First-principles data

r2SCAN meta-GGA predicts that lanthanum selenide (LaSe2) [Immm] has an energy of formation of -1.97 eV/atom.
DFT (PBEsol) gives Zn3Se2Te [P3m1] (remark: without LO-TO splitting) a top optical phonon of 228 cm-1.
DFT-LDA gives Ti2HfSn [Cmcm] a density of states within about 0.2 eV of the Fermi level of 0.789 states/eV per atom.
mBEEF gives orthorhombic NiGe [Pnma] (-0.8% biaxial strain in the (010) plane) a density of states within about 0.2 eV of the Fermi level of 0.298 states/eV per atom.
SCAN predicts that intermetallic VW [Pm-3m] has a density of states within about 0.4 eV of the Fermi level of 0.856 states/eV per atom.
DFT (PBEsol) gives potassium silver tin selenide (KAg3SnSe4) [P-43m] (remark: without LO-TO splitting) a top optical phonon of 243 cm-1.
MGGAC gives Ag2B2Te3Se [C2] a hole mass (harmonic mean over directions) of 0.294 m_e.
DFT (PBEsol) predicts that Zr2TiPt3GeSi2 [Imm2] (+2.25% shear strain between [010] and [001]) (remark: without LO-TO splitting) has a top optical phonon of 339 cm-1.
r2SCAN meta-GGA gives intermetallic TiMo2 [Fd-3m] a density of 7.907 g/cm³, a mean distance to the nearest neighbour of 2.761 Å, a lattice constant a of 7.385 Å and a mean distance from Mo to its 6 nearest neighbours of 2.611 Å.
rVV10 gives Ti2Mo2S5Te3 [P3m1] (+2.25% [1-100] uniaxial strain, lateral dimensions fixed) (remark: without LO-TO splitting) a top optical phonon of 397 cm-1.
DFT (PBEsol) gives scandium bismuth oxide (ScBiO3) [C2/m] a static permittivity of 27.0.
r2SCAN meta-GGA gives NaIrTe2 [P63/mmc] (+1.5% biaxial strain in the (0001) plane) a computed band gap of 0.64 eV.
r2SCAN meta-GGA predicts that rubidium magnesium thorium selenide (Rb2MgThSe4) [P2/m] (remark: without LO-TO splitting) has a top optical phonon of 220 cm-1.
DD-RSH-CAM gives La2O2Se [I4/mmm] ((001)-plane biaxial strain: -1%) a computed smallest direct gap of 3.966 eV.
r2SCAN meta-GGA gives KHBr2 [R-3m] a density of 2.279 g/cm³, a mean distance to the nearest neighbour of 2.104 Å, a lattice constant a of 5.120 Å, a lattice constant c of 19.25 Å and a mean distance from the Br site to its first shell of neighbours of 1.698 Å.
r2SCAN+D3(BJ)-ATM gives ZnSiS3 [R-3] (remark: doubtful: it includes the strain energy of another functional's geometry) an energy of formation of -0.72 eV/atom.
In experiments on unstrained InS (β, orthorhombic, Pnnm), the band gap is 2.07 eV (indirect). DFT-LDA gives indium sulfide (InS) [R-3m] ((0001)-plane biaxial strain: -2%) a computed band gap of 1.01 eV.
r2SCAN meta-GGA gives Y4Zr2CN5 [C2/m] a volume of 13.9 Å³/atom.
Experiment gives unstrained SiO2 (phase not stated) a band gap of 8.8 eV. r2SCAN meta-GGA gives β-cristobalite SiO2 [I-42d] (uniaxial [100] strain of +3%) a computed band gap of 6.37 eV.
SevenNet-l3i5 (machine-learned potential) predicts that HfNbZnC [P-3m1] has a shear modulus (Hill average) of 63.14 GPa, a Young's modulus (Hill average) of 166.5 GPa, an elastic constant C11 of 217.5 GPa, an elastic constant C12 of 110.2 GPa, an elastic constant C13 of 125.9 GPa and an elastic constant C33 of 218.5 GPa.
r2SCAN meta-GGA gives RuAl5 [P-3m1] a density of states within about 0.2 eV of the Fermi level of 0.421 states/eV per atom.
rev-vdW-DF2 predicts that CaPdAuAg [I-4m2] has a density of states within about 0.2 eV of the Fermi level of 0.266 states/eV per atom and a mean Fermi velocity of 8.673 10⁵ m/s.
MACE-MPA-0 (machine-learned potential) gives Zn2AlGaP2O2 [Pc] a volume of 15.8 Å³/atom.
DFT (PBEsol) gives hafnium aluminum germanide (Hf2AlGe2) [C2/m] a computed band gap of 0.00 eV.
HSE06 hybrid DFT predicts that LaScPt2Ge2 [P-3m1] has a computed band gap of 0.00 eV.
HSE06 hybrid DFT gives In2CuGa3O6 [C2/m] (+1.5% biaxial strain in the (001) plane) a density of states within about 0.4 eV of the Fermi level of 0.156 states/eV per atom, an energy relative to the unstrained cell of 4.980 meV/atom and a mean in-plane stress, positive in tension of 4.259 GPa.
r2SCAN meta-GGA gives scandium palladium oxide (Sc3PdO) [I4/mcm] an energy of formation of -1.74 eV/atom.
r2SCAN meta-GGA predicts that CaMg3Bi2N6 [P1] (remark: without LO-TO splitting) has a top optical phonon of 664 cm-1.
In experiments on TaNO (phase not stated), the band gap is 2.4 eV (approximate). HSE06 hybrid DFT gives δ-TaNO a computed band gap of 2.68 eV.
r2SCAN meta-GGA gives lutetium scandium fluoride (LuSc2F9) [R-3] a mean electronic relative permittivity of 2.520, a long-wavelength refractive index (mean over directions) of 1.587 and a birefringence (extraordinary less ordinary index) of 0.009.
LAK predicts that intermetallic PtNi2Ga [P4/mmm] (remark: doubtful: it includes the strain energy of another functional's geometry) has an energy of formation of -0.37 eV/atom.
r2SCAN+rVV10 gives InGeTe [R-3m] an energy of formation of -0.25 eV/atom.